formula; space group; method; result
orthorhombic HfTi2GeO8; Imm2, orthorhombic; DFT-PBE; "density 5.953 g/cm³; mean distance to the nearest neighbour 1.950 Å; lattice constant a 6.567 Å; lattice constant b 6.642 Å; lattice constant c 6.074 Å; mean distance from the Ti site to its 6 nearest neighbours 1.989 Å"
tetragonal PbTi2ZrO6; P4/mmm, tetragonal; DFT-PBEsol; "density 7.076 g/cm³; mean distance to the nearest neighbour 2.077 Å; lattice constant a 5.506 Å; lattice constant c 3.794 Å; mean distance from the Zr site to its 12 nearest neighbours 2.666 Å"
monoclinic Hf2GeTiO8; Pm, monoclinic; DFT-PBEsol; "density 7.680 g/cm³; mean distance to the nearest neighbour 1.893 Å; lattice constant a 5.378 Å; lattice constant b 3.542 Å; lattice constant c 6.976 Å; β of the conventional cell 99.82 °"
monoclinic AsGaB2N4; Pm, monoclinic; DFT-PBEsol; "density 5.244 g/cm³; mean distance to the nearest neighbour 1.681 Å; lattice constant a 4.872 Å; lattice constant b 2.761 Å; lattice constant c 5.262 Å; β of the conventional cell 96.11 °"